First-principles data

Au2SnGeTe4 in Fmm2 | optB88-vdW | formation energy: 0.08 eV atom⁻¹
CaTiPt2Ga in I-4m2 | HSE06 | formation energy: -0.93 eV atom⁻¹
Ga4NP2As in Pmm2 | LDA | formation energy: -0.32 eV atom⁻¹
strontium silver nitride (Sr6AgN) in C2/m | r²SCAN | formation energy: -0.27 eV atom⁻¹
indium gallium aluminum arsenide (In2GaAl3As6) in P3m1 | SOGGA | formation energy: -0.24 eV atom⁻¹
OsBi2 intermetallic in Pnnm | r²SCAN | formation energy: 0.37 eV atom⁻¹
MnFe2Ni3 intermetallic in P2/m | r²SCAN (remark: doubtful: it relaxed to a cell whose proportions differ from the given one's by over 8%) | formation energy: -0.13 eV atom⁻¹
platinum palladium nickel silicide (PtPdNi2Si2) in P4mm | rev-vdW-DF2 | formation energy: -0.65 eV atom⁻¹